DFT results

Formula; Symmetry; Method; Result
Rb₃CeAc₂Te₆; #12; r2SCAN+rVV10; "Vzz(Ac) 5.72 ×10²¹ V/m²; Ac quadrupolar asymmetry parameter ηQ 0.01"
PuOs2Si2; I4/mmm; r2SCAN; "Vzz(Si) 1.94 ×10²¹ V/m²; Si quadrupolar asymmetry parameter ηQ 0.00"
Ca₅Sb₂As; #62; r2SCAN+rVV10; "Vzz(Sb) 3.47 ×10²¹ V/m²; Sb quadrupolar asymmetry parameter ηQ 0.67; modulus of the antimony nuclear quadrupole coupling e²Qq/h 45.6 MHz; highest NQR transition frequency for Sb 12.7 MHz; Vzz(As) 5.72 ×10²¹ V/m²; As quadrupolar asymmetry parameter ηQ 0.02"
BeSb2F12; P1; r2SCAN+rVV10; "Vzz(Be) -0.079 ×10²¹ V/m²; Be quadrupolar asymmetry parameter ηQ 0.44; modulus of the beryllium nuclear quadrupole coupling e²Qq/h 0.101 MHz; highest NQR transition frequency for Be 0.052 MHz"
ScPd₂Au; #123; r2SCAN; "Vzz(Sc) 0.33 ×10²¹ V/m²; Sc quadrupolar asymmetry parameter ηQ 0.00; modulus of the scandium nuclear quadrupole coupling e²Qq/h 1.74 MHz; highest NQR transition frequency for Sc 0.373 MHz; Vzz(Pd) -8.17 ×10²¹ V/m²; Pd quadrupolar asymmetry parameter ηQ 0.10"
Mg3GaSn2; Cmmm; r2SCAN; "Vzz(Ga) 4.05 ×10²¹ V/m²; Ga quadrupolar asymmetry parameter ηQ 0.63; modulus of the gallium nuclear quadrupole coupling e²Qq/h 16.7 MHz; highest NQR transition frequency for Ga 8.91 MHz; Vzz(Sn) 11.4 ×10²¹ V/m²; Sn quadrupolar asymmetry parameter ηQ 0.10"
Sr₂Ca(BO₃)₂; #12; r2SCAN; "Vzz(Sr) 3.76 ×10²¹ V/m²; Sr quadrupolar asymmetry parameter ηQ 0.02; modulus of the strontium nuclear quadrupole coupling e²Qq/h 27.7 MHz; highest NQR transition frequency for Sr 4.62 MHz; Vzz(Ca) -2.75 ×10²¹ V/m²; Ca quadrupolar asymmetry parameter ηQ 0.29"
Nd₄Sb₃; #220; r2SCAN+rVV10; "Vzz(Sb) 8.03 ×10²¹ V/m²; Sb quadrupolar asymmetry parameter ηQ 0.00; modulus of the antimony nuclear quadrupole coupling e²Qq/h 105 MHz; highest NQR transition frequency for Sb 31.6 MHz"